harmonic transition-state theory on RPBE//rev-vdW-DF2 run on the reaction Rh(acac)* + O* → Rh(CH3C(O)CHC(CH2)O)* + OH* on Rh(111), acac: acetylacetonate (remark: the barrier may be too low, as DFT didn't follow the whole path) finished: log10 of the site-normalized forward rate constant in s⁻¹ at unit coverages, 200 °C = 0.0, log10 of the site-normalized forward rate constant in s⁻¹ at unit coverages, 300 °C = 2.1, log10 of the site-normalized forward rate constant in s⁻¹ at unit coverages, 400 °C = 3.5, log10 of the reverse reaction rate per site in s⁻¹ at unit coverages and 300 °C = 3.6
harmonic transition-state theory on r2SCAN+rVV10//rev-vdW-DF2 run on the reaction MoH2Cp2* + O* → MoH2(Cp)* + cyclo[CH(O)CHCHCHCH]* on Mo(110) precovered with 6.8 O per nm², 1.75 nm² cell (remark: the same calculation in rev-vdW-DF2 missed its lab check on clean surfaces' barriers; the saddle has no imaginary mode on a rigid slab; the barrier may be too low, as DFT didn't follow the whole path; DFT didn't follow the whole path; may be too fast, as any rise to the separated fragments isn't counted) finished: log10 of the site-normalized forward rate constant in s⁻¹ at unit coverages, 200 °C = -1.5, log10 of the site-normalized forward rate constant in s⁻¹ at unit coverages, 300 °C = 1.0, log10 of the site-normalized forward rate constant in s⁻¹ at unit coverages, 400 °C = 2.9
harmonic transition-state theory on RPBE//rev-vdW-DF2 run on the reaction Ru(EtCp)(dmpd)* → Ru(dmpd)* + (EtCp)* on Ru(0001) precovered with 5.0 H per nm², 1.59 nm² cell, dmpd: 2,4-dimethylpentadienyl (remark: the search may have missed a lower arrangement of the layer; DFT didn't follow the whole path; the saddle is mainly another motion than the bond's breaking; may be too fast, as any rise to the separated fragments isn't counted; the reactant is unbound in this method, so this means little) finished: log₁₀ of the forward rate constant k_f (s⁻¹) at 200 °C = -1.0, log₁₀ of the forward rate constant k_f (s⁻¹) at 300 °C = 1.4, log₁₀ of the forward rate constant k_f (s⁻¹) at 400 °C = 3.2
harmonic transition-state theory on RPBE//rev-vdW-DF2 run on NHN* dissociation to N₂* + H* at the (111) surface of iridium (remark: the saddle is mainly another motion than the bond's breaking) finished: log₁₀ of the forward rate constant k_f (s⁻¹) at 200 °C = 8.8, log₁₀ of the forward rate constant k_f (s⁻¹) at 300 °C = 9.7, log₁₀ of the forward rate constant k_f (s⁻¹) at 400 °C = 10.3, log10 of the reverse reaction rate per site in s⁻¹ at unit coverages and 300 °C = -2.8